Computed values

ScFeCo₂ in R3̄m
functional: r2SCAN
net moment: 1.22 μB per atom

La₂YP₃ in I4/mmm
functional: r2SCAN+rVV10
interband ε2 (3 eV): 8.4
interband ε2 (5 eV): 9.1